Ru2CuZn in P4mm by r2SCAN meta-GGA -> ε′(633 nm) 2.8, absorptive part ε2 of the complex permittivity for 633 nm light 39
Zr5RuSb3 in P63/mcm by r2SCAN meta-GGA -> ε′(633 nm) 4.8, absorptive part ε2 of the complex permittivity for 633 nm light 24
SrPt4B4 in I4/m by r2SCAN meta-GGA -> ε′(633 nm) 2.8, absorptive part ε2 of the complex permittivity for 633 nm light 20
NiBO3 in R-3c by r²SCAN+U -> ε′(633 nm) 0.50, absorptive part ε2 of the complex permittivity for 633 nm light 4.1
YPd8Ag2 in C2/m by r2SCAN meta-GGA -> ε′(633 nm) -4.2, absorptive part ε2 of the complex permittivity for 633 nm light 23
Ca2AlGe2 in C2/m by r2SCAN meta-GGA -> ε′(633 nm) 13, absorptive part ε2 of the complex permittivity for 633 nm light 18
Ba2Au4Ge5 in Fmmm by r2SCAN meta-GGA -> ε′(633 nm) -8.9, absorptive part ε2 of the complex permittivity for 633 nm light 17
LaYNi2Al4 in Amm2 by r2SCAN meta-GGA -> ε′(633 nm) -0.39, absorptive part ε2 of the complex permittivity for 633 nm light 22
SrMgCu in P-62m by r2SCAN meta-GGA -> ε′(633 nm) -11, absorptive part ε2 of the complex permittivity for 633 nm light 8.5
PdTi6N4 in Cmcm by r2SCAN meta-GGA -> ε′(633 nm) -3.9, absorptive part ε2 of the complex permittivity for 633 nm light 17
La4Ir2Sn3Ge2 in C2/m by r2SCAN meta-GGA -> ε′(633 nm) 4.0, absorptive part ε2 of the complex permittivity for 633 nm light 19
Sc6As3P2S in C2/m by r2SCAN meta-GGA -> ε′(633 nm) 10, absorptive part ε2 of the complex permittivity for 633 nm light 11